First-principles data

## iron copper oxide FeCuO3 [R-3, No. 148], neutral copper-on-iron antisite defect, 40-atom cell
r2SCAN results
remark: not the ground state
largest atomic spin magnetic moment: 1.967 μ_B

## yttrium iron fluoride YFeF6 [C2/m, No. 12], two-dimensional structure, 2 layers
LDA results
largest atomic spin magnetic moment: 4.257 μ_B

## cesium uranium bromide Cs2UBr6 [Fm-3m, No. 225], (111) face, 6.4 Å film
r2SCAN results
largest atomic spin magnetic moment: 2.087 μ_B

## Ga6NP5 [P3m1, No. 156], neutral phosphorus vacancy (site 5 of 5), 48-atom cell
HISS results
largest atomic spin magnetic moment: 0.082 μ_B

## Fr2MnCl4 [I4/mmm]
TASK results
largest atomic spin magnetic moment: 4.629 μ_B

## K3ReH6 [Fm-3m]
LDA results
largest atomic spin magnetic moment: 0.692 μ_B

## VPt4S3Se7 [Cm], sheet, 1 layer
HSE06+D3(BJ) results
largest atomic spin magnetic moment: 1.309 μ_B

## USeTe [Pnma, No. 62], (110) face, 3.7 Å film
r2SCAN results
largest atomic spin magnetic moment: 2.217 μ_B

## IrF4 [Fdd2], (100) surface, 14.0 Å film
LDA results
remark: doubtful: the smearing may have much effect on the result
largest atomic spin magnetic moment: 1.730 μ_B

## molybdenum zinc indium fluoride MoZnInF6 [P312, No. 149]
OFR2 results
largest atomic spin magnetic moment: 2.543 μ_B

## magnesium cobalt oxide MgCoO3 [R-3, No. 148], (0001) face, 18.0 Å film
vdW-DF results
largest atomic spin magnetic moment: 0.746 μ_B

## scheelite-type EuMoO4, (001) face, 5.8 Å film
r²SCAN+SOC results
largest atomic spin magnetic moment: 6.414 μ_B
magnitude of the largest atomic orbital magnetic moment: 0.294 μ_B